Simulation summary

| crystal | space group | case | method | remark | result |
|---|---|---|---|---|---|
| InGa6As7 | Imm2, No. 44 | - | HSEsol+SOC | - | calculated largest eigenvalue gap in the neighborhood of the Fermi level 0.897 eV; calculated energy gap between occupied and unoccupied states 0.897 eV |
| US2O9 | P-1, No. 2 | nitrogen incorporated on the oxygen sublattice (N_O) (site 2 of 9), with 2.78% nitrogen | GGA-PBEsol | doubtful: the result may have an error that comes from the set-up or the analysis | max. atomic spin moment m_s 0.393 μB |